compound & space group & case & method & remark & result \\
\hline
HF-mediated cleavage, with H$_{3}$PO$_{4}$, of the Si–N bond in the SiO_xN_y cluster Si(OSiH$_{3}$)$_{3}$–NHSiH$_{3}$ in aqueous solution & - & 3 further explicit waters, etchant at 1 mol/L, its parts already together, associative path & r²SCAN-D4/SMD//B3LYP-D4 & this method missed its lab check; the change with temperature is unreliable; ωB97M-V's Si-N barriers are far below those from measured etch rates & common logarithm of the transition-state theory (TST) rate per bond per second with 1 molar pre-associated etchant at 80 °C 3.5; common logarithm of the transition-state theory (TST) rate per bond per second with 1 molar pre-associated etchant at 160 °C 3.1 \\
N2 adsorbed on hydroxylated bixbyite In2O3(111), with 3.4 bridging OH per nm² & - & coverage 0.56 per nm², intact & r²SCAN+rVV10 & not checked against measurements & adsorption energy E$_{ads}$ (negative = exothermic) -0.21 eV \\
elementary step SiHCl$_{3}$* → SiCl$_{3}$* + H* on the Ir-precovered (19.1 per nm²) Si-terminated IrSi(011) surface, axes b < a < c & - & 1.57 nm² cell & optB88-vdW//rev-vdW-DF2 & the same calculation in rev-vdW-DF2 missed its lab check on clean surfaces' barriers; it binds differently on the clean surface; further bonds break past the saddle & ΔE$_{TS}$ relative to the clean surface (gas-phase reference for both) 0.03 eV \\
diamond cubic Si & Fd-3m & Ge on Si's site next to interstitial Si, net spin 1 μB at charge +1 and 0 μB at charge 0, in a metastable form at charge 0 & r2SCAN & one charge is never the lowest (negative U); it has rearranged away from the named sites; the carrier changes its orbital on the way; one vibration describes it poorly; such barriers missed their lab check, and real ones can be far lower & E$_{b}$ (Marcus), electron capture, q = +1 0.00 eV; Marcus barrier for hole capture in charge state 0 0.04 eV \\
amorphous In-Ga-Zn oxide (In:Ga:Zn = 10:1:1) & - & O atom (bonded to 3 In; 3.73 Å from the defect) at an O vacancy (charge +2; the missing O was bonded to 4 In; nearest metals In at 2.1 Å, In at 2.4 Å, In at 2.4 Å, In at 2.7 Å and In at 3.6 Å) & r2SCAN & not checked against measurements; a learned potential made the glass; without the cell's charged background, about 0.2 eV higher per unit of positive charge; with the core hole its sign may differ & O 1s BE shift (initial state only) vs. mean O BE of the defect-free film -0.20 eV; initial-state contribution to the O 1s binding energy shift, referenced to the same atom with no defect present 0.01 eV \\
beta-Si3N4 & P63/m & Al on Si's site next to Si on N's site, on the N site with 3 Si neighbours at a mean 1.73 Å, net spin 1 μB at charge +1 and 0 μB at charge 0 & DD-r²SCAN & one charge is never the lowest (negative U); the pair isn't bound at some charges & mass-weighted atomic displacement between the relaxed +1 and 0 charge states 1.85 amu^½ Å; maximum atomic displacement between charge states +1 and 0 0.27 Å \\
amorphous In-Zn-O with In:Zn = 5:1 & - & O atom (bonded to 3 In at 2.08 to 2.15 Å), defect-free, quenched sample 6 & LAK on r²SCAN geometries & such values missed their lab check; a learned potential made the glass; the sign means little, as η is near 1 & ¹⁷O quadrupolar coupling constant C_Q 2.43 MHz \\
amorphous Ga-Zn-O with Ga:Zn = 1:5 & - & O atom (bonded to 1 Ga and 2 Zn at 1.85 to 1.98 Å), defect-free, quenched sample 3 & r²SCAN with semicore states & such values missed their lab check; a learned potential made the glass & ¹⁷O quadrupolar coupling constant C_Q 4.91 MHz \\